When Y2Cl2I3Br [P1] is calculated with r2SCAN+rVV10 (remark: doubtful), the electron effective mass is 1.37 electron masses.
When BaSnSb2O8 [P-3m1] is calculated with PBEsol, the electron effective mass is 0.34 electron masses.